Cr4AgZnSe8 [I-4m2], I substituting for Se (next to 1 Ag and 3 Cr), 1 in 16
functional: r²SCAN
lattice constant a: 7.554 Å
lattice constant c: 10.69 Å
mean distance from the doped site to its 4 nearest neighbours: 2.783 Å
change in volume per atom: 2.155 %